1. H-passivated Ge(110) (one H per top Ge atom) in which 6.6 H/nm² have been swapped for Cl, removal of one surface atom as GeCl4(g), 1.36 nm² cell: HSE06//r²SCAN+rVV10 (remark: not checked against measurements; an upper bound) lowest removal energy found among the sites, with any ligands supplied by the surface 2.45 eV
2. amorphous multicomponent oxide with In, Ga and Zn cations in a mole ratio of 1:4:1, Ga atom (bonded to 4 O; 3.82 Å from the defect) at an O vacancy (charge 0; the missing O was bonded to 1 In, 1 Ga and 1 Zn; nearest metals Ga at 1.5 Å, In at 1.8 Å, Zn at 2.5 Å, Ga at 3.3 Å and Ga at 3.5 Å): HSE06 on r²SCAN geometries (remark: such values missed their lab check; a learned potential made the glass) C_Q (e²qQ/h) of ⁷¹Ga 24.3 MHz
3. clean (-111)-oriented monoclinic HfO2 surface, surface Hf atom (bonded to 5 O, and to Cl of the adsorbate; 0.8 Å below the adsorbate-free surface's top heavy atom) beside the adsorbed product of the step TiCl3* → TiCl2* + Cl* (earlier: TiCl4 dissociates at its bond to Cl), coverage 0.76 per nm²: PBEsol ΔSCF on r²SCAN+rVV10 geometries (remark: its lab check passed, but had no case like this; its calibration, in a metal, may not carry over; the product may have lower forms; less sure for a transition metal in a compound) Hf 4f7/2 binding energy (referenced to the vacuum level of the adsorbate-free surface, calibrated to one measured line) 21.27 eV
4. individual Cu adatom on Al(111) at +3% (tensile) in-plane biaxial strain: r²SCAN+rVV10 minimum adatom–Al distance in the ground-state adsorption geometry 2.30 Å, vertical distance above the outermost atom of the clean surface, at the minimum-energy site 1.40 Å, q_Bader at the most stable adsorption site -1.39 e, magnitude of the adatom's Hirshfeld magnetic moment (spin only) at the lowest-energy site 0.00 μ_B, hcp−fcc hollow-site energy difference -0.018 eV
5. gaseous SiCpMe2, name: (cyclopentadienyl)dimethylsilicon: binary-encounter-Bethe (BEB) theory on G0W0 levels//ωB97X-D3(BJ) (remark: not checked against measurements) Maxwellian EII rate coefficient at kT_e = 2 eV 1.1e-15 m³/s, Maxwellian EII rate coefficient at kT_e = 3 eV 6.8e-15 m³/s, Maxwellian EII rate coefficient at kT_e = 5 eV 3.7e-14 m³/s, Maxwellian EII rate coefficient at kT_e = 10 eV 1.7e-13 m³/s
6. the gas-phase ion-pair formation e⁻ + Ta(NEt)F3 → TaF3⁻ + NEt⁺ (rearranged) + e⁻: CCSD(T)//ωB97X-D3(BJ) (remark: not checked against measurements) thermodynamic threshold energy at 0 K 12.04 eV
7. cobalt monosilicide (space group P2_13), substrate-free layer, 0.62 nm thick, parallel to the (110) plane, 12 atomic layers, both faces Si-terminated and cut 0.58 Å above the next Co/Si layer, with 3.7 O atoms/nm² adsorbed in an ordered layer on the top face: PBEsol on rescaled r²SCAN geometries (remark: this method missed its lab check on elements' work functions) work function Φ averaged over both faces 5.48 eV
8. amorphous Ta2O5 bearing 4.7 OH groups per square nanometer, N atom (in C9H24N3Zr; bonded to 2 C and Zr; N-C 1.45 Å, N-Zr 2.03 Å; one of 2 alike) of the adsorbed product of the step O-H* + Zr(NEtMe)4 → O-Zr(NEtMe)3* + HNEtMe, coverage 0.79 per nm²: r²SCAN+rVV10 (remark: one small patch, and a learned potential made the glass; the surface is metastable, as it has a lower form; the product may have lower forms) height h above the top non-H atom of the adsorbate-free slab 0.9 Å
9. reaction CuI* + Al* → AlI* + Cu* on Al/Cu-terminated θ-CuAl2(101): optB88-vdW//rev-vdW-DF2 (remark: this method puts whole depositions too far uphill) reaction energy E_rxn, non-interacting separate adsorbates 0.05 eV
10. Zr atom inserted into amorphous W2C, relaxed from the largest voids, mean over sites: PBEsol on r²SCAN geometries (remark: the same calculation in r2SCAN missed its lab check; a learned potential made the glass; a lower path may be missing; other atoms move most in some hops; single hops understate the barrier to diffusion) energy barrier of the most facile single hop 3.14 eV
11. zincite (zinc(II) oxide), Se_O defect, net spin 1 μB at charge +1 and 0 μB at charge 0: HSE06 + one-dimensional multiphonon theory (remark: from an extrapolated curve; such values missed their lab check badly, and real capture can be far faster) direct multiphonon-emission cross section for valence-band hole capture at room temperature, q = 0 2.5e-15 cm², direct multiphonon-emission cross section for valence-band hole capture at 150 K, q = 0 3.6e-15 cm², direct multiphonon-emission cross section for valence-band hole capture at 450 K, q = 0 1.9e-15 cm², C_p (300 K, direct multiphonon capture, defect charge q = 0 before capture) 2.2e-08 cm³/s, E_a(σ_p) near 300 K, q = 0 before capture -0.01 eV
12. bare (110) surface of RuAl, ordered monolayer of the alkyne C6H10 (R-C≡CH → RCC* + ½ H2, R = butyl), 3.19 molecules per nm², 2 per cell: r²SCAN+rVV10 on rev-vdW-DF2 geometries (remark: this kind of calculation missed its lab check; r2SCAN+rVV10's magnetism here may be an artefact; such changes were mostly too negative) work-function modification Δϕ due to the coating -1.22 eV